Simulation summary

Q: What does r²SCAN give for the (011) facet of Zn3MgAs3 [Imm2]?
A: The surface energy γ is 0.48 J/m2.

Task: estimate the r²SCAN result for the (11-2) facet of Mg7Er4Ge6 [C2/m].
Answer: surface energy γ 0.99 J/m2

Q: What does r²SCAN+rVV10 give for ReCu2Cl6 [P-1]?
A: The volume is 20.9 Å³ per atom.

Task: estimate the an optimally tuned hybrid (PBE-based) result for SiOSe [Pnma].
Answer: tuned short-range Fock exchange fraction α 43.2 % and Wannier function spread (tuning orbital) 2.18 Å²

Task: estimate the r²SCAN result for ZrMgCs2O4 [I-4].
Answer: theoretical E_g 4.46 eV

Task: estimate the LDA result for the (112) facet of Al6Ru2Ni3 [Immm] (treated as non-magnetic).
Answer: vacuum work function 4.73 eV

Q: What does an independent-particle absorption spectrum (r²SCAN, shifted to HSE06's gap) give for MoTaKO6 [Cc] (gap: HSE06, wavelength: 589, thickness: 500)?
A: The theoretical absorption onset offset E_onset − E_g is 0.23 eV, the optical constant n at 589 nm is 2.05 and the birefringence Δn at 589 nm is 0.048.

Task: estimate the HSE06 result for Hf2KN3 [P-3m1].
Answer: theoretical E_g 2.76 eV

Task: estimate the r²SCAN result for SrGaAlSiO6 [P21/c].
Answer: crystal density 4.51 g/cm³, ΔE vs. competing phases 54 meV/atom and atomization energy per atom 5.94 eV per atom

Task: estimate the r²SCAN+U result for Al2Ni2NaGe2SbO12 [R3].
Answer: crystal density 5.61 g/cm³ and ΔE vs. competing phases 115 meV/atom

Task: estimate the r²SCAN+rVV10 result for HgZn15Ga2Al2S16Cl12 [P-4].
Answer: E_f -1.14 eV per atom

Task: estimate the r²SCAN+rVV10 result for TiZnN2 [P21].
Answer: volume 11.9 Å³ per atom

Q: What does r²SCAN give for the (01-13) surface of HfCu2As2 [P-3m1]?
A: The surface energy γ is 0.64 J/m2.

Q: What does r²SCAN give for Ru14B9 [P63/mmc]?
A: The bulk modulus K is 319 GPa.

Task: estimate the r²SCAN result for the (010) facet of Be15ZnSe16 [C2/m] (remark: perhaps lowered by a distortion).
Answer: surface energy γ 0.00 J/m2

Q: What does HSE06 give for Mg2BiLuO6 [R3]?
A: The theoretical E_g is 3.12 eV.